Sc5SnSe4 (I4/m) was studied in TPSS, where its electronic density of states near the Fermi level (within about 0.2 eV) equals 0.507 states/eV per atom.
Within r²SCAN, KAsHf2O6 (Amm2) is found to have a formation enthalpy of -2.84 eV per atom.
Li3PSe4 (Pmn21) was studied in GGA-PBEsol, where its wavenumber of the lowest-lying optical phonon at the Brillouin zone centre (negative if imaginary) equals 34.86 cm⁻¹, its average high-frequency dielectric constant equals 5.221 and its mean long-wavelength refractive index equals 2.285.
Within SCAN, WZnAl2 (Pmm2) is found to have an electronic density of states near the Fermi level (within about 0.2 eV) of 0.400 states/eV per atom and an average Fermi velocity of 4.937 10⁵ m/s.
Within GGA-PBEsol, CaCdPH (P63mc) (+1% equibiaxial strain in (0001)) is found to have a conduction-band effective mass of 0.45 m₀.
Within PBEsol+D3, C2Cl4N3P (Cmcm) (at 1 GPa) is found to have a calculated smallest direct gap of 3.599 eV.
ordered GeSe0.5Te0.5 (R3m) (R3m configuration, 40% heteroatomic pairs) was studied in rev-vdW-DF2, where its average volume per atom equals 26.8 Å³/atom.
Within PET-MAD-S 1.6 (machine-learned potential), Zn3Sn3Se2Te4 (C2/m) (remark: doubtful: it relaxed to a cell whose proportions differ from the given one's by over 8%) is found to have an average volume per atom of 27.6 Å³/atom.